Relaxed structures from a DFT study of Ir on Sn's site in Zn2SnO4 (P4122)

They can include metastable forms and reference structures, such as a clean host or a free molecule. Learned potentials proposed many of the starting structures, and made any amorphous part.

A periodic cell (IrO160Sn39Zn80, charge +1, atomic moments summing to 1.9 μB), relaxed in r2SCAN with forces of up to 0.10 eV/Å left:
280
Lattice="6.133 12.266 -8.6148 6.133 12.266 8.6148 12.266 -6.133 -8.6148" pbc="T T T"
O 18.344 7.701 -15.163
Zn 17.009 6.132 -15.076
O 16.828 3.211 -13.012
O 16.834 6.076 -12.983
O 16.822 9.338 -13.013
Sn 15.331 4.699 -12.926
O 13.833 6.075 -12.87
Zn 18.394 10.893 -12.92
O 13.837 9.341 -12.836
O 19.975 9.333 -12.843
Zn 16.838 7.693 -11.848
O 15.194 4.555 -10.856
O 15.189 10.69 -10.851
Zn 13.642 0.006 -10.77
Sn 13.699 3.067 -10.771
O 12.325 4.568 -10.824
Zn 13.644 6.134 -10.77
Sn 13.696 9.2 -10.765
Sn 19.827 9.196 -10.767
O 12.319 10.71 -10.806
O 18.456 10.698 -10.825
Zn 19.773 12.264 -10.768
O 12.326 1.565 -10.715
O 15.196 1.575 -10.687
O 12.322 7.703 -10.712
O 15.193 7.714 -10.686
O 18.455 7.696 -10.719
O 18.455 13.829 -10.715
O 21.326 13.84 -10.687
Zn 10.703 4.582 -9.699
Zn 16.838 4.578 -9.698
Zn 10.689 10.706 -9.713
Zn 16.839 10.708 -9.695
O 13.837 0.056 -8.67
O 13.845 2.925 -8.7
O 13.836 6.191 -8.67
O 7.718 9.083 -8.696
O 13.843 9.059 -8.696
O 13.822 12.325 -8.663
O 19.963 12.323 -8.668
O 19.975 15.19 -8.7
Zn 12.257 -4.75 -8.611
O 10.701 0.062 -8.561
Zn 12.266 1.38 -8.615
Sn 15.336 1.438 -8.617
O 10.698 6.201 -8.562
O 16.835 6.19 -8.561
Zn 12.271 7.504 -8.615
Zn 18.399 7.508 -8.615
Sn 9.201 7.574 -8.616
Sn 15.336 7.566 -8.616
O 16.829 12.322 -8.558
O 7.799 12.377 -8.644
O 10.599 12.378 -8.578
Zn 12.276 13.646 -8.613
Zn 18.398 13.641 -8.615
Sn 15.334 13.698 -8.613
Sn 21.464 13.697 -8.615
O 10.687 2.934 -8.534
O 10.683 9.085 -8.531
O 16.823 9.062 -8.529
O 16.815 15.196 -8.531
Zn 13.833 -1.532 -7.516
Zn 7.687 4.574 -7.544
Zn 13.823 4.573 -7.542
Zn 7.713 10.702 -7.512
Zn 13.835 10.699 -7.539
Zn 19.952 10.703 -7.544
Zn 19.951 16.836 -7.545
O 9.306 13.849 -6.608
O 9.342 -4.555 -6.549
Sn 10.826 -3.061 -6.467
Zn 10.888 0.004 -6.461
O 9.341 1.58 -6.546
O 12.207 1.567 -6.517
O 15.477 1.574 -6.545
Sn 10.833 3.07 -6.464
Zn 10.889 6.133 -6.462
Zn 17.022 6.131 -6.461
O 6.076 7.703 -6.516
O 9.34 7.728 -6.547
O 12.21 7.7 -6.518
O 15.476 7.708 -6.544
O 18.341 7.696 -6.513
Sn 4.702 9.203 -6.467
Sn 10.844 9.198 -6.46
Sn 16.969 9.197 -6.458
Zn 17.025 12.264 -6.459
O 12.182 13.816 -6.547
O 15.466 13.844 -6.545
O 18.337 13.831 -6.514
O 21.608 13.843 -6.544
Sn 10.83 15.335 -6.456
Sn 16.966 15.334 -6.462
Zn 17.024 18.401 -6.461
O 9.334 -1.576 -6.379
O 12.209 -1.57 -6.413
O 9.334 4.558 -6.378
O 12.207 4.569 -6.408
O 15.473 4.556 -6.376
O 6.081 10.711 -6.421
O 9.361 10.716 -6.38
O 12.202 10.713 -6.425
O 15.474 10.686 -6.375
O 18.344 10.696 -6.399
Zn 10.88 12.26 -6.442
O 12.202 16.822 -6.422
O 15.469 16.822 -6.379
O 18.34 16.833 -6.407
O 21.607 16.823 -6.383
Zn 7.697 1.555 -5.392
Zn 13.827 1.558 -5.389
Zn 7.694 7.686 -5.387
Zn 13.831 7.685 -5.39
Zn 7.664 13.826 -5.383
Zn 13.825 13.82 -5.392
Zn 19.96 13.819 -5.39
Zn 19.958 19.955 -5.388
O 10.696 -0.061 -4.363
O 4.553 3.199 -4.383
O 10.686 3.207 -4.393
O 16.826 3.208 -4.388
O 4.565 6.069 -4.356
O 10.697 6.076 -4.364
O 16.839 6.073 -4.351
O 10.692 9.347 -4.395
O 16.83 9.337 -4.382
O 10.695 12.218 -4.366
O 16.832 12.204 -4.356
O 10.675 15.452 -4.4
O 16.818 15.473 -4.392
O 10.701 18.331 -4.363
O 16.83 18.341 -4.362
Zn 6.132 -1.374 -4.306
Sn 9.195 -1.434 -4.309
O 13.832 -0.063 -4.259
Sn 9.198 4.699 -4.308
Sn 15.332 4.699 -4.307
Zn 6.133 4.757 -4.307
Zn 12.265 4.758 -4.308
O 7.697 6.073 -4.251
O 13.834 6.074 -4.253
Sn 9.201 10.834 -4.299
Sn 15.331 10.832 -4.308
Zn 6.131 10.891 -4.307
Zn 12.266 10.889 -4.305
Zn 18.396 10.89 -4.304
O 7.701 12.21 -4.263
O 13.827 12.207 -4.261
Sn 9.197 16.964 -4.301
Zn 12.268 17.023 -4.307
Sn 15.33 16.966 -4.31
Zn 18.398 17.024 -4.308
O 13.83 18.341 -4.255
O 7.695 -0.055 -4.247
O 7.705 3.201 -4.218
O 13.845 3.203 -4.225
O 7.715 9.342 -4.23
O 13.842 9.338 -4.228
O 19.988 9.317 -4.209
O 19.963 12.199 -4.25
O 13.833 15.47 -4.233
O 19.979 15.467 -4.226
Zn 4.594 1.56 -3.226
Zn 10.711 1.562 -3.237
Zn 4.578 7.697 -3.239
Zn 10.713 7.693 -3.235
Zn 16.848 7.69 -3.227
Zn 10.704 13.82 -3.211
Zn 16.843 13.829 -3.235
Zn 10.707 19.957 -3.234
Zn 16.845 19.959 -3.237
Zn 7.522 0 -2.154
Sn 13.697 3.063 -2.156
O 2.926 4.545 -2.235
O 6.188 4.56 -2.199
O 9.057 4.556 -2.236
O 12.324 4.565 -2.209
O 15.191 4.555 -2.237
Zn 7.51 6.134 -2.153
Zn 13.641 6.13 -2.154
Sn 7.566 9.196 -2.155
Sn 13.698 9.198 -2.156
Sn 19.835 9.203 -2.152
O 6.194 10.699 -2.211
O 9.058 10.692 -2.236
O 12.324 10.701 -2.21
O 15.19 10.691 -2.239
O 18.464 10.69 -2.189
Zn 13.643 12.267 -2.153
Sn 13.697 15.332 -2.158
O 9.058 16.815 -2.237
O 12.321 16.831 -2.212
O 15.187 16.825 -2.241
Zn 13.641 18.398 -2.152
Sn 13.691 21.463 -2.153
O 6.183 1.565 -2.062
O 9.058 1.576 -2.068
Sn 7.57 3.067 -2.15
O 6.191 7.697 -2.102
O 9.064 7.714 -2.074
O 12.327 7.698 -2.1
O 15.202 7.714 -2.071
O 18.483 7.685 -2.061
Zn 7.506 12.264 -2.15
O 9.055 13.84 -2.07
O 12.325 13.831 -2.099
O 15.193 13.845 -2.074
O 12.322 19.965 -2.097
O 15.195 19.993 -2.069
O 2.957 1.581 -1.996
Zn 4.566 4.592 -1.094
Zn 10.706 4.579 -1.081
Zn 16.83 4.573 -1.082
Zn 10.707 10.711 -1.078
Zn 16.829 10.719 -1.081
Zn 10.705 16.842 -1.078
O 1.655 2.909 -0.065
O 7.697 2.923 -0.077
O 7.701 6.195 -0.055
O 13.837 6.191 -0.056
O 7.711 9.059 -0.085
O 13.848 9.061 -0.087
O 7.699 12.325 -0.052
O 13.834 12.328 -0.054
O 7.708 15.19 -0.083
O 13.841 15.195 -0.087
O 13.832 18.468 -0.053
Ir 3.068 1.474 0.008
O 16.845 6.194 0.049
Zn 6.135 7.511 0
Zn 12.268 7.508 0.001
Sn 9.204 7.57 -0.002
Sn 15.333 7.566 -0.003
Zn 12.267 13.643 0.002
Sn 9.199 13.699 0.001
Sn 15.334 13.704 -0.002
Zn 12.263 19.774 0.001
O 4.482 2.909 0.074
O 4.566 6.186 0.057
O 10.701 6.194 0.054
O 4.559 9.061 0.083
O 10.691 9.064 0.083
O 16.832 9.062 0.076
O 10.701 12.327 0.052
O 10.687 15.194 0.083
O 10.698 18.456 0.056
O 10.69 21.326 0.08
Zn 7.699 4.58 1.072
Zn 7.687 10.704 1.07
Zn 13.818 10.707 1.07
O 6.076 7.7 2.101
O 9.34 7.714 2.07
O 12.208 7.703 2.101
O 9.343 13.84 2.072
O 12.207 13.832 2.103
O 3.207 4.546 2.239
Zn 4.761 6.14 2.158
Sn 4.702 9.203 2.154
Sn 10.834 9.201 2.152
O 6.078 10.701 2.213
O 9.338 10.692 2.237
O 12.206 10.704 2.211
Zn 10.891 12.268 2.152
Sn 10.835 15.333 2.153
O 9.334 16.814 2.239
O 12.206 16.834 2.21
Zn 10.89 18.401 2.155
Zn 7.697 7.69 3.225
Zn 7.696 13.818 3.216
O 10.686 9.347 4.228
Sn 9.196 10.834 4.3
Zn 6.133 10.89 4.309
O 10.696 12.212 4.267
Sn 9.198 16.963 4.303
O 7.71 9.344 4.395
O 7.704 12.219 4.374
O 6.201 10.714 6.427
O 9.043 10.714 6.383
Zn 7.525 12.261 6.452

A periodic cell (IrO160Sn39Zn80, atomic moments summing to 1 μB), relaxed in r2SCAN with forces of up to 0.11 eV/Å left:
280
Lattice="6.133 12.266 -8.6148 6.133 12.266 8.6148 12.266 -6.133 -8.6148" pbc="T T T"
Zn 17.023 6.137 -15.075
O 18.349 7.701 -15.146
O 16.826 3.209 -13.01
O 16.833 6.075 -12.977
O 16.823 9.339 -13.009
Sn 15.332 4.699 -12.925
O 13.833 6.074 -12.87
Zn 18.399 10.89 -12.922
O 13.839 9.338 -12.838
O 19.978 9.332 -12.842
Zn 16.841 7.694 -11.85
O 15.192 4.556 -10.854
O 15.19 10.689 -10.853
Zn 13.643 -0.005 -10.767
Sn 13.699 3.065 -10.771
O 12.326 4.566 -10.823
Zn 13.643 6.134 -10.769
Sn 13.693 9.202 -10.767
Sn 19.829 9.195 -10.771
O 12.319 10.706 -10.813
O 18.457 10.698 -10.822
Zn 19.774 12.265 -10.766
O 12.327 1.564 -10.715
O 15.196 1.579 -10.687
O 12.323 7.699 -10.714
O 15.193 7.714 -10.686
O 18.455 7.697 -10.714
O 18.457 13.832 -10.715
O 21.328 13.844 -10.686
Zn 10.704 4.583 -9.697
Zn 16.837 4.578 -9.696
Zn 10.69 10.74 -9.692
Zn 16.837 10.712 -9.696
O 13.836 0.059 -8.666
O 13.844 2.927 -8.7
O 13.832 6.194 -8.669
O 7.714 9.079 -8.693
O 13.842 9.061 -8.697
O 13.822 12.327 -8.668
O 19.965 12.326 -8.667
O 7.766 12.365 -8.672
O 19.976 15.193 -8.7
Zn 12.284 -4.765 -8.614
O 10.701 0.061 -8.562
Zn 12.269 1.376 -8.615
Sn 15.335 1.435 -8.616
O 10.698 6.2 -8.562
O 16.831 6.192 -8.561
Zn 12.265 7.513 -8.615
Zn 18.399 7.509 -8.614
Sn 9.2 7.579 -8.614
Sn 15.333 7.568 -8.616
O 16.828 12.326 -8.561
O 10.635 12.367 -8.552
Zn 12.249 13.645 -8.611
Zn 18.397 13.643 -8.615
Sn 15.327 13.699 -8.613
Sn 21.466 13.7 -8.615
O 10.689 2.933 -8.533
O 10.687 9.079 -8.531
O 16.82 9.064 -8.532
O 16.817 15.195 -8.533
Zn 13.836 -1.554 -7.527
Zn 7.687 4.576 -7.543
Zn 13.821 4.573 -7.543
Zn 7.71 10.742 -7.53
Zn 13.818 10.708 -7.539
Zn 19.953 10.704 -7.543
Zn 19.955 16.839 -7.543
O 9.36 13.811 -6.554
O 9.344 -4.555 -6.546
Sn 10.837 -3.063 -6.465
Zn 10.89 0.002 -6.461
O 9.341 1.579 -6.546
O 12.207 1.569 -6.515
O 15.474 1.578 -6.545
Sn 10.833 3.069 -6.463
Zn 10.888 6.135 -6.462
Zn 17.022 6.133 -6.461
O 6.075 7.702 -6.515
O 9.343 7.712 -6.544
O 12.208 7.701 -6.515
O 15.473 7.71 -6.545
O 18.339 7.7 -6.515
Sn 4.705 9.206 -6.466
Sn 10.836 9.203 -6.46
Sn 16.965 9.201 -6.461
Zn 10.853 12.274 -6.463
Zn 17.024 12.267 -6.46
O 12.212 13.83 -6.533
O 15.474 13.843 -6.544
O 18.34 13.834 -6.516
O 21.609 13.846 -6.546
Sn 10.822 15.321 -6.457
Sn 16.965 15.334 -6.464
Zn 17.023 18.4 -6.461
O 9.337 -1.577 -6.379
O 12.21 -1.564 -6.408
O 9.335 4.555 -6.378
O 12.206 4.57 -6.408
O 15.47 4.554 -6.378
O 6.08 10.708 -6.413
O 9.337 10.682 -6.368
O 12.197 10.713 -6.413
O 15.469 10.688 -6.378
O 18.34 10.7 -6.406
O 12.198 16.824 -6.412
O 15.468 16.821 -6.379
O 18.34 16.834 -6.408
O 21.605 16.822 -6.38
Zn 7.694 1.554 -5.39
Zn 13.828 1.554 -5.389
Zn 7.696 7.688 -5.389
Zn 13.828 7.688 -5.389
Zn 7.707 13.817 -5.406
Zn 13.823 13.82 -5.394
Zn 19.961 13.819 -5.391
Zn 19.962 19.955 -5.39
O 10.698 -0.06 -4.36
O 4.553 3.199 -4.385
O 10.687 3.206 -4.392
O 16.822 3.208 -4.389
O 4.566 6.073 -4.362
O 10.697 6.072 -4.361
O 16.831 6.075 -4.359
O 10.691 9.339 -4.389
O 16.822 9.338 -4.39
O 10.698 12.206 -4.352
O 16.835 12.204 -4.358
O 10.686 15.467 -4.387
O 16.821 15.473 -4.393
O 10.7 18.338 -4.357
O 16.831 18.34 -4.361
Zn 6.128 -1.373 -4.304
Sn 9.196 -1.435 -4.309
O 7.697 -0.058 -4.25
O 13.832 -0.059 -4.251
Sn 9.196 4.698 -4.308
Sn 15.331 4.7 -4.309
Zn 6.13 4.756 -4.305
Zn 12.264 4.758 -4.307
O 7.697 6.073 -4.253
O 13.831 6.074 -4.254
Sn 9.2 10.831 -4.3
Sn 15.331 10.832 -4.308
Zn 6.135 10.891 -4.308
Zn 12.265 10.895 -4.311
Zn 18.4 10.884 -4.302
O 7.7 12.208 -4.254
O 13.833 12.209 -4.254
O 19.964 12.204 -4.255
Sn 9.199 16.964 -4.302
Zn 12.266 17.02 -4.31
Sn 15.33 16.965 -4.309
Zn 18.398 17.023 -4.308
O 13.831 18.339 -4.255
O 7.707 3.201 -4.222
O 13.844 3.204 -4.225
O 7.711 9.335 -4.222
O 13.842 9.338 -4.226
O 19.978 9.329 -4.222
O 13.842 15.469 -4.226
O 19.978 15.469 -4.226
Zn 4.557 1.552 -3.201
Zn 10.708 1.56 -3.234
Zn 4.578 7.695 -3.238
Zn 10.711 7.692 -3.234
Zn 16.85 7.692 -3.228
Zn 10.708 13.823 -3.226
Zn 16.845 13.827 -3.236
Zn 10.711 19.96 -3.234
Zn 16.842 19.961 -3.235
Zn 7.509 0.001 -2.152
Sn 7.562 3.064 -2.152
Sn 13.699 3.065 -2.156
O 2.927 4.557 -2.241
O 6.189 4.565 -2.203
O 9.057 4.555 -2.238
O 12.326 4.566 -2.208
O 15.192 4.556 -2.238
Zn 7.509 6.131 -2.152
Zn 13.644 6.133 -2.154
Sn 7.564 9.196 -2.153
Sn 13.699 9.198 -2.156
Sn 19.842 9.185 -2.151
O 6.192 10.698 -2.207
O 9.058 10.686 -2.232
O 12.327 10.7 -2.207
O 15.192 10.689 -2.238
O 18.466 10.69 -2.199
Zn 7.508 12.265 -2.153
Zn 13.643 12.267 -2.154
Sn 13.699 15.332 -2.155
O 9.057 16.819 -2.234
O 12.326 16.834 -2.207
O 15.191 16.823 -2.239
Zn 13.643 18.401 -2.152
Sn 13.698 21.469 -2.151
O 2.907 1.544 -2.056
O 6.182 1.566 -2.079
O 9.057 1.577 -2.07
O 6.191 7.697 -2.099
O 9.062 7.71 -2.07
O 12.326 7.698 -2.099
O 15.196 7.711 -2.073
O 18.453 7.694 -2.077
O 9.059 13.841 -2.069
O 12.326 13.832 -2.098
O 15.196 13.846 -2.072
O 12.325 19.968 -2.097
O 15.193 19.979 -2.07
Zn 4.562 4.58 -1.087
Zn 10.704 4.578 -1.083
Zn 16.841 4.579 -1.085
Zn 10.707 10.711 -1.081
Zn 16.84 10.712 -1.083
Zn 10.706 16.843 -1.079
O 1.628 2.927 -0.076
O 7.704 2.928 -0.083
O 7.702 6.193 -0.052
O 13.84 6.193 -0.055
O 7.711 9.057 -0.083
O 13.848 9.059 -0.085
O 7.699 12.325 -0.052
O 13.835 12.327 -0.054
O 7.709 15.192 -0.085
O 13.845 15.195 -0.085
O 13.834 18.466 -0.051
Ir 3.066 1.488 0.001
Zn 6.134 7.507 0.002
Zn 12.271 7.507 0.001
Sn 9.203 7.566 -0.001
Sn 15.342 7.568 -0.004
Zn 12.267 13.643 0.001
Sn 9.201 13.7 0
Sn 15.335 13.702 -0.002
Zn 12.267 19.779 0.001
O 4.502 2.929 0.083
O 4.567 6.19 0.054
O 10.702 6.192 0.053
O 16.843 6.191 0.055
O 4.557 9.063 0.084
O 10.691 9.062 0.082
O 16.829 9.065 0.081
O 10.701 12.325 0.053
O 10.688 15.196 0.085
O 10.7 18.459 0.054
O 10.689 21.329 0.08
Zn 7.685 4.572 1.074
Zn 7.687 10.705 1.072
Zn 13.822 10.706 1.071
O 6.073 7.697 2.102
O 9.342 7.711 2.07
O 12.209 7.699 2.099
O 9.341 13.841 2.069
O 12.208 13.832 2.099
O 3.204 4.558 2.246
Zn 4.755 6.13 2.155
Sn 4.702 9.201 2.154
Sn 10.836 9.201 2.151
O 6.074 10.7 2.209
O 9.338 10.687 2.233
O 12.208 10.702 2.208
Zn 10.889 12.267 2.156
Sn 10.833 15.331 2.158
O 9.336 16.818 2.237
O 12.206 16.833 2.21
Zn 10.89 18.401 2.154
Zn 7.694 7.688 3.226
Zn 7.694 13.819 3.223
O 10.689 9.339 4.221
Sn 9.197 10.831 4.302
Zn 6.132 10.895 4.314
O 10.696 12.209 4.258
Sn 9.198 16.962 4.306
O 7.709 9.336 4.391
O 7.699 12.207 4.357
O 6.203 10.713 6.416
O 9.063 10.682 6.372
Zn 7.549 12.273 6.466

A periodic cell (IrO160Sn39Zn80, charge +2, atomic moments summing to 2.8 μB), relaxed in r2SCAN with forces of up to 0.12 eV/Å left:
280
Lattice="6.133 12.266 -8.6148 6.133 12.266 8.6148 12.266 -6.133 -8.6148" pbc="T T T"
O 18.345 7.699 -15.169
Zn 16.993 6.129 -15.075
O 16.83 3.211 -13.012
O 16.834 6.078 -12.987
O 16.819 9.337 -13.014
Sn 15.331 4.699 -12.924
O 13.835 6.075 -12.869
O 19.975 9.33 -12.851
Zn 18.389 10.894 -12.92
O 13.835 9.345 -12.833
Zn 16.835 7.691 -11.846
O 15.195 4.552 -10.855
Zn 13.642 0.016 -10.775
Sn 13.697 3.069 -10.772
O 12.324 4.57 -10.824
Zn 13.645 6.134 -10.771
Sn 13.697 9.202 -10.762
Sn 19.825 9.194 -10.77
O 12.318 10.717 -10.804
O 15.188 10.694 -10.85
O 18.455 10.697 -10.829
Zn 19.771 12.263 -10.768
O 12.325 1.566 -10.715
O 15.194 1.572 -10.687
O 12.322 7.706 -10.712
O 15.192 7.716 -10.686
O 18.455 7.694 -10.722
O 18.453 13.826 -10.715
O 21.324 13.835 -10.687
Zn 10.703 4.582 -9.699
Zn 16.84 4.578 -9.698
Zn 10.685 10.668 -9.739
Zn 16.841 10.706 -9.693
O 13.836 0.051 -8.677
O 13.845 2.922 -8.7
O 13.84 6.189 -8.672
O 7.715 9.087 -8.695
O 13.847 9.059 -8.695
O 13.822 12.33 -8.658
O 19.961 12.319 -8.669
O 19.975 15.186 -8.699
Zn 12.228 -4.738 -8.608
O 10.7 0.063 -8.559
Zn 12.263 1.383 -8.616
Sn 15.336 1.435 -8.618
O 10.698 6.205 -8.563
O 16.837 6.189 -8.561
Zn 12.278 7.499 -8.617
Zn 18.399 7.506 -8.615
Sn 9.2 7.579 -8.616
Sn 15.34 7.563 -8.615
O 16.83 12.321 -8.556
O 7.81 12.405 -8.611
O 10.591 12.406 -8.615
Zn 18.4 13.64 -8.613
Zn 12.307 13.673 -8.615
Sn 15.34 13.698 -8.611
Sn 21.462 13.69 -8.614
O 10.685 2.934 -8.535
O 10.683 9.09 -8.535
O 16.825 9.062 -8.527
O 16.816 15.195 -8.531
Zn 13.824 -1.521 -7.516
Zn 7.687 4.575 -7.544
Zn 13.823 4.572 -7.543
Zn 7.709 10.667 -7.493
Zn 13.847 10.697 -7.539
Zn 19.952 10.7 -7.545
Zn 19.949 16.833 -7.545
O 9.296 13.843 -6.647
O 12.154 13.811 -6.557
O 9.341 -4.555 -6.549
Sn 10.82 -3.058 -6.465
Zn 10.886 0.007 -6.46
O 9.34 1.581 -6.547
O 12.207 1.566 -6.519
O 15.477 1.571 -6.547
Sn 10.834 3.07 -6.466
Zn 10.892 6.132 -6.463
Zn 17.021 6.13 -6.462
O 6.077 7.703 -6.513
O 9.339 7.74 -6.548
O 12.212 7.702 -6.522
O 15.479 7.708 -6.542
O 18.34 7.694 -6.512
Sn 4.702 9.2 -6.464
Sn 10.847 9.202 -6.468
Sn 16.972 9.195 -6.455
Zn 17.025 12.263 -6.458
O 15.458 13.847 -6.545
O 18.335 13.829 -6.511
O 21.608 13.838 -6.54
Sn 16.965 15.334 -6.459
Sn 10.827 15.354 -6.453
Zn 17.026 18.403 -6.462
O 9.331 -1.578 -6.379
O 12.207 -1.572 -6.417
O 9.337 4.561 -6.382
O 12.209 4.569 -6.409
O 15.474 4.555 -6.374
O 6.08 10.715 -6.425
O 12.206 10.717 -6.432
O 15.479 10.685 -6.372
O 18.346 10.695 -6.395
O 9.375 10.75 -6.396
Zn 10.899 12.251 -6.415
O 12.204 16.824 -6.429
O 15.472 16.825 -6.378
O 18.34 16.833 -6.405
O 21.607 16.822 -6.383
Zn 7.699 1.556 -5.393
Zn 13.825 1.56 -5.39
Zn 7.693 7.684 -5.385
Zn 13.834 7.683 -5.391
Zn 7.642 13.827 -5.368
Zn 13.828 13.82 -5.389
Zn 19.958 13.817 -5.387
Zn 19.954 19.957 -5.382
O 10.694 -0.059 -4.365
O 4.554 3.195 -4.378
O 10.685 3.209 -4.394
O 16.826 3.203 -4.387
O 4.566 6.066 -4.352
O 10.7 6.08 -4.369
O 16.835 9.336 -4.374
O 10.695 9.353 -4.402
O 10.698 12.223 -4.366
O 16.831 12.205 -4.354
O 10.671 15.445 -4.409
O 16.814 15.474 -4.391
O 10.699 18.324 -4.369
O 16.829 18.342 -4.362
Zn 6.132 -1.374 -4.307
Sn 9.194 -1.43 -4.308
O 13.83 -0.066 -4.265
Sn 9.2 4.704 -4.313
Sn 15.333 4.698 -4.303
Zn 6.138 4.756 -4.309
Zn 12.267 4.757 -4.31
O 13.837 6.074 -4.252
O 16.844 6.071 -4.346
Sn 9.202 10.837 -4.301
Sn 15.332 10.832 -4.307
Zn 6.129 10.891 -4.306
Zn 12.271 10.881 -4.299
Zn 18.392 10.894 -4.308
O 7.703 12.212 -4.27
O 13.822 12.208 -4.268
Sn 9.192 16.961 -4.301
Zn 12.27 17.026 -4.303
Sn 15.329 16.968 -4.311
Zn 18.398 17.025 -4.307
O 13.829 18.344 -4.255
O 7.692 -0.053 -4.242
O 7.706 3.202 -4.216
O 13.847 3.202 -4.226
O 7.698 6.074 -4.25
O 7.72 9.349 -4.239
O 13.844 9.339 -4.229
O 19.965 12.191 -4.244
O 13.826 15.47 -4.239
O 19.981 15.466 -4.227
Zn 4.625 1.558 -3.242
Zn 10.713 1.564 -3.24
Zn 4.579 7.698 -3.238
Zn 10.715 7.694 -3.236
Zn 16.841 7.687 -3.232
Zn 10.704 13.823 -3.201
Zn 16.842 13.831 -3.234
Zn 10.701 19.951 -3.233
Zn 16.847 19.957 -3.238
Zn 7.536 0.001 -2.151
Sn 7.578 3.074 -2.152
Sn 13.695 3.06 -2.157
O 2.932 4.536 -2.226
O 6.191 4.56 -2.197
O 9.061 4.559 -2.238
O 12.323 4.563 -2.211
O 15.188 4.551 -2.234
Zn 7.515 6.139 -2.155
Zn 13.639 6.127 -2.156
Sn 7.565 9.199 -2.161
Sn 13.701 9.198 -2.156
Sn 19.837 9.219 -2.157
O 6.194 10.701 -2.215
O 9.06 10.695 -2.241
O 12.325 10.699 -2.212
O 15.188 10.693 -2.24
O 18.462 10.69 -2.183
Zn 13.642 12.268 -2.151
Sn 13.694 15.329 -2.158
O 9.058 16.812 -2.241
O 12.317 16.83 -2.215
O 15.184 16.826 -2.242
Zn 13.639 18.395 -2.152
O 6.184 1.568 -2.055
O 9.058 1.578 -2.066
O 6.193 7.698 -2.103
O 9.066 7.72 -2.076
O 12.33 7.698 -2.102
O 15.209 7.715 -2.07
O 18.51 7.674 -2.054
Zn 7.506 12.264 -2.147
O 9.053 13.839 -2.071
O 12.325 13.83 -2.1
O 15.19 13.846 -2.075
O 12.32 19.963 -2.095
O 15.196 20.005 -2.07
Sn 13.685 21.463 -2.148
O 2.972 1.577 -1.961
Zn 4.576 4.607 -1.099
Zn 10.71 4.582 -1.08
Zn 16.816 4.558 -1.07
Zn 10.709 10.712 -1.077
Zn 16.821 10.723 -1.077
Zn 10.704 16.839 -1.076
O 1.657 2.885 -0.067
O 7.697 2.928 -0.075
O 7.7 6.2 -0.058
O 13.833 6.19 -0.056
O 7.712 9.062 -0.089
O 13.849 9.06 -0.084
O 7.699 12.324 -0.053
O 13.833 12.327 -0.055
O 7.708 15.188 -0.085
O 13.84 15.197 -0.087
O 13.833 18.471 -0.056
Ir 3.068 1.462 0.004
O 16.843 6.192 0.048
Zn 6.136 7.517 -0.001
Zn 12.265 7.51 0
Sn 9.204 7.572 -0.004
Sn 15.327 7.562 -0.005
Zn 12.268 13.643 0.002
Sn 9.2 13.695 0.001
Sn 15.331 13.704 -0.003
Zn 12.258 19.769 0.004
O 4.476 2.886 0.071
O 4.568 6.182 0.061
O 10.7 6.196 0.055
O 4.558 9.058 0.083
O 10.691 9.066 0.085
O 16.835 9.058 0.074
O 10.702 12.326 0.052
O 10.686 15.192 0.085
O 10.697 18.451 0.059
O 10.688 21.319 0.084
Zn 7.713 4.594 1.073
Zn 7.686 10.704 1.067
Zn 13.814 10.709 1.071
O 6.078 7.702 2.101
O 9.341 7.72 2.069
O 12.208 7.705 2.102
Zn 10.892 12.268 2.148
O 9.345 13.838 2.073
O 12.207 13.831 2.106
O 3.2 4.537 2.228
Zn 4.765 6.15 2.16
Sn 4.702 9.202 2.154
Sn 10.835 9.204 2.155
O 6.077 10.7 2.212
O 9.336 10.695 2.239
O 12.205 10.706 2.215
Sn 10.836 15.331 2.154
O 9.334 16.81 2.243
O 12.206 16.833 2.212
Zn 10.89 18.399 2.156
Zn 7.699 7.691 3.224
Zn 7.697 13.82 3.207
O 10.681 9.353 4.236
Sn 9.194 10.836 4.299
Zn 6.128 10.878 4.301
O 10.692 12.212 4.273
Sn 9.204 16.958 4.302
O 7.707 9.349 4.401
O 7.699 12.22 4.37
O 7.727 15.441 4.414
O 6.192 10.712 6.436
O 9.022 10.749 6.395
Zn 7.499 12.246 6.418
